Simulation summary

Compound  Case  Functional  Remark  Result
SiH3Cl on NbSi2(10-12) with Si termination and an F precoverage of 16.3 per nm²  lateral cell area: 1.53 nm²  rev-vdW-DF2  the surface itself rearranges; an adsorbed state may be short-lived; it may split as it lands; the layer has a lower arrangement that the search missed; may include a further rebuilding of the surface  net atoms-in-molecules (AIM) charge of the adsorbate 0.04 e; work function shift upon adsorption -0.19 eV; highest harmonic vibrational frequency of the adsorbate 2205 cm^-1
IrF6 on the Al/Ir-terminated (110) surface of IrAl at an initial CH3CH(CH2)CH3 coverage of 2.9 nm⁻²  lateral cell area: 1.02 nm²  rev-vdW-DF2  -  net atoms-in-molecules (AIM) charge of the adsorbate -2.35 e; work function shift upon adsorption 1.14 eV; highest harmonic vibrational frequency of the adsorbate 600 cm^-1
SiCl4* on Si-terminated tetragonal WSi2(112) with W* preadsorbed at 18.5 nm⁻²  lateral cell area: 1.24 nm²  rev-vdW-DF2  an adsorbed state may be short-lived; it may split as it lands; the layer is metastable  net atoms-in-molecules (AIM) charge of the adsorbate -0.25 e; work function shift upon adsorption -0.59 eV; highest harmonic vibrational frequency of the adsorbate 582 cm^-1
C2H5 adsorbed on the Al-terminated Ni2Al3(10-11) surface  -  rev-vdW-DF2  -  net atoms-in-molecules (AIM) charge of the adsorbate -0.75 e; work function change upon adsorption at one adsorbate per 1.21 nm² 0.01 eV; highest harmonic vibrational frequency of the adsorbate 2960 cm^-1
SiI3(ads) on TiSi2(021) (C49 structure, Si termination, a < c < b)  -  rev-vdW-DF2  the surface itself rearranges; an adsorbate has partly split; some starts fell apart, so it may be short-lived  net atoms-in-molecules (AIM) charge of the adsorbate -0.76 e; work function change upon adsorption at one adsorbate per 1.36 nm² -0.30 eV; highest harmonic vibrational frequency of the adsorbate 358 cm^-1
pyridine adsorbed on β-Si3N4(0001) with 6.0 Cl and 6.0 NH per nm²  coverage 0.67 per nm², intact  r2SCAN+rVV10  -  net QTAIM charge of the adsorbate 0.01 e; vacuum energy level shift on adsorption -0.28 eV
Cl2 on bare wurtzite-structured ZnO(10-10)  not dissociated, surface concentration 0.75E14 cm-2  r2SCAN+rVV10  at best metastable, as a reacted form is lower in r2SCAN+rVV10  net QTAIM charge of the adsorbate -0.17 e; vacuum energy level shift on adsorption 0.21 eV
Ta(CH3C(CH2)(CH3)N) adsorbed on Si-terminated TaSi2(10-12) precovered with 15.7 Si per nm²  lateral cell area: 1.53 nm²  rev-vdW-DF2  the surface itself rearranges; the layer has a lower arrangement that the search missed; the layer is metastable  net atoms-in-molecules (AIM) charge of the adsorbate 0.06 e; work function shift upon adsorption -0.35 eV; highest harmonic vibrational frequency of the adsorbate 3021 cm^-1
Zr(NMe2)4 adsorbed on a free monolayer of WS2  not dissociated, surface concentration 0.72E14 cm-2  r2SCAN+rVV10  -  net QTAIM charge of the adsorbate 0.08 e; vacuum energy level shift on adsorption -0.23 eV
CH2CCH(CH2)O adsorbed on Rh(100)  -  rev-vdW-DF2  -  net atoms-in-molecules (AIM) charge of the adsorbate -0.76 e; work function change upon adsorption at one adsorbate per 1.16 nm² -0.54 eV; highest harmonic vibrational frequency of the adsorbate 3021 cm^-1
BH3 adsorbed on Mo(321) precovered with 16.2 B per nm²  1.11 nm² cell  rev-vdW-DF2  the search may have missed a lower arrangement of the layer  net atoms-in-molecules (AIM) charge of the adsorbate -0.32 e; work function shift upon adsorption 0.08 eV; highest harmonic vibrational frequency of the adsorbate 2495 cm^-1
CHCHCH adsorbed on Ni-terminated δ-Ni2Si(100) (axes b < a < c) precovered with 19.1 Si per nm²  lateral cell area: 1.05 nm²  rev-vdW-DF2  the surface itself rearranges; the layer rearranges into a lower form than its reference; an adsorbed state may be short-lived  net atoms-in-molecules (AIM) charge of the adsorbate -1.87 e; work function shift upon adsorption -0.35 eV; highest harmonic vibrational frequency of the adsorbate 3030 cm^-1
IrF2 adsorbed on Si-terminated IrSi(011) (axes b < a < c) precovered with 10.2 F per nm²  lateral cell area: 1.57 nm²  rev-vdW-DF2  the surface itself rearranges; the layer rearranges into a lower form than its reference; an adsorbed state may be short-lived; the layer has a lower arrangement that the search missed; the search may have missed a lower arrangement of the layer; may include a further rebuilding of the surface  net atoms-in-molecules (AIM) charge of the adsorbate -1.22 e; work function shift upon adsorption 0.29 eV; highest harmonic vibrational frequency of the adsorbate 574 cm^-1
SiHCl3 adsorbed on the Cp-precovered, Ni/Si-terminated NiSi(111) surface (1.9 Cp/nm²)  lateral cell area: 1.54 nm²  rev-vdW-DF2  -  net atoms-in-molecules (AIM) charge of the adsorbate -0.07 e; work function shift upon adsorption 0.32 eV; highest harmonic vibrational frequency of the adsorbate 2142 cm^-1
N2H4/Ru(10-15) precovered with p-cymene at a density of 0.6 nm⁻²  1.69 nm² cell, cymene: p-cymene  rev-vdW-DF2  the search may have missed a lower arrangement of the layer  net atoms-in-molecules (AIM) charge of the adsorbate 0.14 e; work function shift upon adsorption -0.43 eV; highest harmonic vibrational frequency of the adsorbate 3403 cm^-1
TaCl5 adsorbed on W(110), with half a layer of O in threefold hollows (2×1)  coverage 0.88 per nm², intact  r2SCAN+rVV10  at best metastable, as a reacted form is lower in r2SCAN+rVV10  net QTAIM charge of the adsorbate -0.13 e; Δφ upon adsorption -0.18 eV